First-principles data

ScBePS in P3m1
functional: hybrid DFT (HSE06)
computed band gap E$_{g}$: 1.21 eV